First-principles data

With r²SCAN, we obtain for CGePb2(11-20) in R3m (6.1 Å thin film) (remark: doubtful) a work function of 3.29 eV. With rev-vdW-DF2, we obtain for MnAsSe4 in P-1 a density of states within about 0.4 eV of the Fermi level of 0.416 states/eV per atom, a spin polarisation near the Fermi level of 4.69 % and a largest spin moment on one atom of 2.672 μB. Calculations on Na substituting for Sn (Na_Sn) in NaCl-type SnTe (1/16 substitution) with r2SCAN+rVV10 (remark: doubtful) yield a substitution energy of -1.29 eV. Calculations on MgZn2-type Re2Zr with r²SCAN yield a density of 14.80 g/cm³, a mean distance to the nearest neighbour of 2.747 Å, a lattice constant a of 5.272 Å, a lattice constant c of 8.646 Å and a mean distance from Zr to its 16 nearest neighbours of 3.126 Å. In experiments on it, a = 5.281, c = 8.652 Å (C14). With LDA, we obtain for CoCuIn in Cmcm a density of states within about 0.4 eV of the Fermi level of 0.838 states/eV per atom and a largest spin moment on one atom of 1.107 μB. Calculations on CrPt in P4/mmm with PBEsol (remark: not the ground state) yield a density of states within about 0.4 eV of the Fermi level of 1.163 states/eV per atom, a spin polarisation near the Fermi level of 24.28 % and a largest spin moment on one atom of 0.757 μB. As measured, CrPt (CuAu (L1_0) type, P4/mmm) has an ordered moment of 2.24 μB (for Cr, 298 K, neutron diffraction). Calculations on Sr2TeSeV4O16 in C2/m with r²SCAN yield a density of 3.851 g/cm³, a mean distance to the nearest neighbour of 1.806 Å, a lattice constant a of 16.82 Å, a lattice constant b of 5.721 Å, a lattice constant c of 8.593 Å and a β of the conventional cell of 118.6 °. Calculations on Zn substituting for Al (Zn_Al) in Al3Cu2Y in P6/mmm (1/18 substitution) with r2SCAN+SOC (remark: doubtful: it includes the strain energy of another functional's geometry) yield a substitution energy of -0.01 eV. Calculations on CuInTe2 in I-42d with BLYP yield a computed gap between filled and empty levels of 0.044 eV. Calculations on Au3Ga2Y(100) in C2/m (15.2 Å thin film) with PET-MAD-S 1.6 (machine-learned potential) yield a surface energy of 1.14 J/m². With BLYP, we obtain for IrMgSc2(110) in Fm-3m (7.0 Å thin film) a density of states within about 0.2 eV of the Fermi level of 1.007 states/eV per atom. With rVV10, we obtain for Bi substituting for Ge (Bi_Ge) (site 2 of 3) in Ge3Sb2SeTe5 in P1 (1/9 substitution) a density of states within about 0.4 eV of the Fermi level of 0.357 states/eV per atom.